Calculated properties

| crystal | space group | system | functional | result |
|---|---|---|---|---|
| Li₂SrSiTe₄ | I222 | - | r2SCAN | me* 0.34 m_0 |
| Pd₅Hf | P2/m | - | PBEsol | volume 15.2 A^3/atom |
| aluminium niobate (AlNbO₄) | Cmmm | - | PBEsol | vt (polycrystal) 4.904 km/s; Debye temperature from elastic wave velocities 746.3 K |
| LaPd2GeSi | I4mm | on the lattice of LaCu2GeSi | HSE06 | theoretical E_gap 0.00 eV |
| SrHOBr | P63mc | - | SCAN+rVV10 | heat of formation -2.31 eV atom⁻¹ |
| MgCs₂H₄ | I4/mmm | uniaxial strain ∥ [100]: +0.8% | DD-RSH-CAM | theoretical minimum direct energy gap 5.428 eV |
| Ti₂Ba₃O₇ | Fmm2 | uniaxial strain ∥ [010]: -0.75% | r2SCAN+D3(BJ)+SOC | strain energy 0.419 meV per atom; uniaxial normal stress (compression negative) -1.281 GPa |
| half-Heusler SnPdHf | F4̄3m | ε_biax = +2.4% in the (111) plane | PBEsol | strain energy 17.71 meV per atom; average in-plane normal stress (+ tensile, − compressive) 5.632 GPa |
| MgNaAt₃ | P6₃/mmc | external pressure of 3 GPa | r2SCAN | lowest Γ-point phonon frequency excluding acoustic modes (imaginary reported as negative) -67.81 cm⁻¹; one-third of the trace of the high-frequency dielectric tensor 4.484; long-wavelength index of refraction (isotropic average) 2.118 |
| CsCl-type iron monosilicide | - | ε_biax = +2% in the (110) plane | PBEsol | lowest Γ-point phonon frequency excluding acoustic modes (imaginary reported as negative) 263.3 cm⁻¹ |
| SnCdNa₂Te₄ | I4̄ | - | PBEsol | heat of formation -0.46 eV atom⁻¹ |
| ScHfRh2 | Fm-3m | - | HSE06 | volume 16.9 A^3/atom |